Computed values

SOGGA gives Cu4Sb (I4/m) a volume of 13 Å³/atom.
HSE06 hybrid DFT predicts that Cd5ZnSSe5 (No. 146) (ε_biax = +1% in the (0001) plane) has a volume of 28 Å³/atom.
MACE-MPA-0 (machine-learned potential) predicts that Sc2HfN3 (Immm) has a formation energy of -2.0 eV/atom.
r2SCAN meta-GGA predicts that Ba2IrH5 (No. 107) has a volume of 16 Å³/atom.
r2SCAN meta-GGA predicts that NaCdPO4 (No. 82) (ε_biax = -3% in the (100) plane) has a theoretical smallest direct gap of 4.306 eV.
BEEF-vdW gives ScIrCoGa (No. 216) a density of states within about 0.2 eV of the Fermi level of 0.319 states/eV per atom, a mean Fermi velocity of 2.974 10⁵ m/s, a shear modulus (Hill average) of 78.40 GPa, a Young's modulus (Hill average) of 203.0 GPa, an elastic constant C11 of 247.7 GPa and an elastic constant C12 of 123.6 GPa.
DFT (PBEsol) predicts that YMn2GeSi (No. 107) has a volume of 16 Å³/atom.
DFT (PBEsol) predicts that Ba4SnSiSe8 (No. 6) has a mean electron effective mass of 0.35 m_e.
PBEsol+D3(BJ) gives Mg3O2Se (Immm) a mean electron effective mass of 0.23 m_e.
AM05 predicts that Mg2Zn3Al (No. 166) (ε_biax = -1.6% in the (0001) plane) has a density of states within about 0.2 eV of the Fermi level of 0.329 states/eV per atom.
HSE06 hybrid DFT gives TiIr (No. 62) a theoretical band gap of 0.0 eV. Measurements on TiIr (phase not stated) find a band gap of 0 eV (a metal, no gap).
r2SCAN meta-GGA gives HfIrGa5 (No. 123) a density of states within about 0.2 eV of the Fermi level of 0.342 states/eV per atom.
SCAN predicts that Pb2Se3 (No. 166) (remark: doubtful: it includes the strain energy of another functional's geometry) has a formation energy of -0.3 eV/atom.
HSE06 hybrid DFT gives TaNi5 (P-62m) (-3% uniaxial strain along [0001]) a density of states within about 0.2 eV of the Fermi level of 0.459 states/eV per atom, an energy relative to the unstrained cell of 9.537 meV/atom and a uniaxial stress, positive in tension of -9.206 GPa.
DFT (PBEsol) predicts that LaOsGe3 (No. 107) has a lowest optical phonon at the zone centre (negative if imaginary) of 96.15 cm⁻¹.
optB86b-vdW predicts that CrRh2Sn (No. 139) (uniaxial [110] strain of +2%) has a volume of 15 Å³/atom.
DFT (PBEsol) predicts that Mg2HgO3 (P42/mmc) has a mean electron effective mass of 0.24 m_e.
TASK predicts that tetragonal Heusler Rh2FeSb has a density of states within about 0.2 eV of the Fermi level of 0.559 states/eV per atom, a mean Fermi velocity of 3.982 10⁵ m/s, a spin polarisation near the Fermi level of -50.36 % and a largest spin moment on one atom of 3.376 μB.
DFT (PBEsol) gives KLiCu2Br4 (No. 23) (uniaxial [010] strain of +1%) a lowest optical phonon at the zone centre (negative if imaginary) of 27.61 cm⁻¹.
HSE06 hybrid DFT gives Ag2CdSiSSe3 (No. 8) (ε_biax = +2% in the (001) plane) a longest distance from Ag to its first shell of neighbours of 2.667 Å and a strain normal to the (001) plane of -2.631 %.
vdW-DF-C09 gives ScGaAlN3 (No. 107) (+1.6% strain along the [001] axis, no transverse cell relaxation) a theoretical smallest direct gap of 0.806 eV.
r2SCAN meta-GGA predicts that Pb2GeSiS8 (No. 12) (remark: doubtful: the gap is so narrow that the bands may be crossed or inverted) has a theoretical band gap of 0.0 eV.
DFT-LDA gives PbSi4C (No. 44) (uniaxial [010] strain of -2.4%) a volume of 19 Å³/atom.
r2SCAN meta-GGA predicts that Ba4CuAu (No. 10) has a density of 5.425 g/cm³, a mean distance to the nearest neighbour of 3.405 Å, a mean distance from Cu to its 8 nearest neighbours of 3.407 Å and a mean distance from Au to its 8 nearest neighbours of 3.407 Å.
r2SCAN meta-GGA gives CdZn3Se3Te (No. 156) a lattice constant a of 4.137 Å, a lattice constant c of 13.81 Å, a density of 5.460 g/cm³ and a mean distance to the nearest neighbour of 2.514 Å.
DFT (PBEsol) predicts that CsNaPdH2 (No. 107) (ε_biax = -0.75% in the (001) plane) (remark: without LO-TO splitting) has a highest zone-center phonon frequency of 1767 cm-1.
WC predicts that CaNbP (No. 129) (using the CaZrP cell parameters) has a theoretical band gap of 0.0 eV.
r2SCAN meta-GGA predicts that ScRh2PtB (No. 123) (using the ScRh2NiB cell parameters) has a mean distance to the nearest neighbour of 2.154 Å and a mean distance from the Pt site to its 2 nearest neighbours of 1.928 Å.
HSE06 hybrid DFT predicts that Rb2SrIn (P4/mmm) has a lowest optical phonon at the zone centre (negative if imaginary) of 27.12 cm⁻¹.
HSE06 hybrid DFT predicts that Ba2Ag2S2Se (C2/m) (+1.5% biaxial strain in the (001) plane) has a theoretical smallest direct gap of 2.040 eV, an energy relative to the unstrained cell of 3.333 meV/atom and a mean in-plane stress, positive in tension of 1.206 GPa.
r2SCAN meta-GGA predicts that GaAl6P7 (No. 160) has a density of 2.592 g/cm³, a mean distance to the nearest neighbour of 2.370 Å, a lattice constant a of 3.872 Å, a lattice constant c of 66.37 Å and a mean distance from the P site to its 4 nearest neighbours of 2.371 Å.
PET-OMAD-S (machine-learned potential) gives Nb (No. 227) (remark: without LO-TO splitting) a highest zone-center phonon frequency of 308 cm-1.